a-In-Zn-O (cation ratio In:Zn = 1:5), O atom (bonded to 4 Zn; 2.59 Å from the defect) at interstitial H (charge -1; as a hydroxyl; nearest metals Zn at 2.4 Å, Zn at 2.4 Å, Zn at 2.6 Å, Zn at 2.8 Å and Zn at 2.9 Å)
functional: r²SCAN
remark: such values missed their lab check; a learned potential made the glass; it may ionize in a larger cell; metals trap two of the electrons, and in HSE06 such forms are almost never as stable as charge +1; includes a lasting rearrangement of the glass
C_Q(¹⁷O): 2.77 MHz
EFG asymmetry parameter η: 0.31

La_Zr at the 180° domain wall on (010) in polar orthorhombic ZrO₂ (space group Pca2_1), DW type: locally Pbca with tetragonal pattern inverted and no polar-layer offset, charge: -1, defect position in nonpolar parent cell: (0, 0, 0), DW area per defect: 54 Å²
functional: r²SCAN+rVV10
shortest La bond length at the most stable site at the domain wall: 2.24 Å
Bader partial charge of the lanthanum atom at its most favorable site at the domain wall: 2.14 e
min. La bond length (preferred domain): 2.23 Å
Bader charge of La in its preferred domain: 2.14 e

polar orthorhombic (Pca21) ZrO2 with Y on 6.25% of the cation sites and Nb on 6.25% of the cation sites, (001) film at 0% biaxial strain, one quasi-random Zr28Y2Nb2O64 cell
functional: PBEsol
remark: not checked against measurements
direction-averaged clamped-strain static permittivity: 27.4
static dielectric constant normal to the film at fixed strain: 28.6
tr(ε_∞)/3: 5.56
static k value along the long a-axis at fixed strain: 23.4
κ along b (static, fixed strain): 30.2
clamped static relative permittivity along the polar axis c: 28.6

single Ga atom on suspended single-layer GaSe with one V_Se in the top face, adsorbed from above
functional: r²SCAN+rVV10
remark: this method missed its lab check
out-of-plane position relative to the sheet center plane: 3.44 Å